Computed values

Task: estimate the r2SCAN result for Cu2ZnSiSe4 (Pmn21).
Answer: volumetric mass density 5.27 g/cc, energy above the lowest-energy combination of other phases 4 meV/atom and cohesion energy 3.49 eV atom⁻¹
As measured, it has a density of 5.22 g/cm³ (orthorhombic wurtz-stannite, observed).

Q: What does PBEsol+DMFT at 600 K with a fixed double counting give for LuMnAl (P4122, #91) (double counting: fixed, kelvin: 600)?
A: The magnetic-ion contribution to the states at the poorer edge of the DMFT gap (0 if there is no gap or a wide band sets it) is 0.0 %.